According to r2SCAN on HSE06 geometries, phosphorus substituting for aluminum in α-aluminum(III) oxide (charge -3, spin 1/2, about C1 symmetry, nucleus: Al with 6 O at 1.83 to 1.98 Å, 4.49 Å from the atom with the most spin) (remark: this charge is never the stable one) has a quadrupole coupling constant C<sub>Q</sub>(²⁷Al) of -2.71 MHz and a local spin population from Voronoi analysis of 0.006 electrons.
At the r2SCAN on HSE06 geometries level, B on Al's site next to a vacancy of Al in wurtzite AlN in P63mc (charge -2, spin 1/2, about C1 symmetry, nucleus: Al with 4 N at 1.87 to 1.95 Å, 1.95 Å from the atom with the most spin) shows a quadrupole coupling constant C<sub>Q</sub>(²⁷Al) of 5.73 MHz and a local spin population from Voronoi analysis of 0.000 electrons.